Computed values

We ran r²SCAN+rVV10 on K2InGaBr4 in P2/m and found that its Ga–Br nearest-neighbor distance is 3.19 Å, its K–Br nearest-neighbor distance is 3.21 Å and its In–Br nearest-neighbor distance is 3.27 Å.